Calculated properties

r2SCAN+U predicts that monoclinic Sr2TaMoO6 [P21/c] has an effective electron mass in the b direction of 0.47 m_e and an electron effective mass along the a axis of 0.53 m_e.